Simulation summary

Task: estimate the r2SCAN+rVV10 result for a surface Ge atom (bonded to 3 Ge, and to C of the adsorbate; 0.5 Å below the adsorbate-free surface's top heavy atom) beside intact adsorbed acetone on bare Ge(100), with buckled dimers (p(2×2)) (coverage 0.78 per nm²).
Answer: shortest bond length Ge-Ge 2.44 Å, longest bond length Ge-Ge 2.45 Å and bond length Ge-C (to the adsorbate) 2.09 Å